First-principles data

- Bi₁₂HfO₂₀ in P1, triclinic: r²SCAN shear modulus 27 GPa, Young's modulus 66 GPa
- HgCd₃Te₄ in P4̄3m, cubic: evGW0 calculated E_g 1.29 eV [measured: Cd0.75Hg0.25Te (alloy, F-43m): optical gap 1.03 eV (film, electrodeposited, annealed at 300 C, optical absorption)]
- Mo10Ru15Ir14Zn21 in C2/m: r²SCAN crystal density 12.90 g/cc, E_hull (compound itself excluded from the hull) 46 meV per atom, cohesive energy per atom 4.90 eV per atom, density of states at the Fermi level 0.51 per eV per atom
- Ta₃Si₂ (110) surface in I4̄2m, tetragonal: r²SCAN electron work function 4.55 eV
- Zr₂O₂Te in P3̄m1, trigonal: r²SCAN total magnetic moment per atom 0.00 μB/atom
- Na₁₅In(CN₂)₈ in Cm, monoclinic, no spin: r²SCAN calculated E_g 3.18 eV
- Zr₅Sn₂Si in I4/mcm, tetragonal: r²SCAN shear modulus 60 GPa, Young's modulus 154 GPa
- CuTe (copper(II) telluride) in P3̄m1, trigonal, no spin: r²SCAN crystal density 6.48 g/cc, cohesive energy per atom 3.07 eV per atom, density of states at the Fermi level 0.666 per eV per atom [measured: CuTe (Pmmn): cohesive energy 578 kJ/mol (heats of formation); CuTe (orthorhombic, Pmmn): density 7.09 g/cm³ (298 K)]